Simulation summary

MACE-MPA-0 (machine-learned potential) run on MnB2 (P6/mmm), -2.4% biaxial strain in the (11-20) plane (remark: not the ground state) finished: strain energy Es = 13.12 meV atom⁻¹, mean in-plane normal stress in the tension-positive convention = -12.82 GPa